transition-state theory on optB88-vdW//r²SCAN+rVV10 (no better than guessing on published processes) run on bare TiN(100) versus amorphous Si3N4 with 4.3 NH2 and 4.3 NH per nm², initial uptake of bis(ethylcyclopentadienyl)ruthenium after the inhibitor chlorotrimethylsilane (100 Pa; a layer with a one-molecule gap in each cell wherever it stays), precursor at 10 Pa (remark: r2SCAN+rVV10 missed its lab check on sticking probabilities; first steps on ideal surfaces, not a film's selectivity; one patch of a glass that a learned potential made; the limits are for a further step that takes 1 s or no time; the slab has a lower form; this approach missed its lab check on selectivity) finished: lower end of the estimated range of log10 of the TiN(100) versus Si₃N₄ uptake-rate ratio at 250 °C = 11.6, lower end of the estimated range of log10 of the TiN(100) versus Si₃N₄ uptake-rate ratio at 350 °C = 9.8, log10 of the TiN(100)/Si₃N₄ uptake rate ratio, upper limit, at 250 °C = 13.9, log10 of the TiN(100)/Si₃N₄ uptake rate ratio, upper limit, at 350 °C = 11.8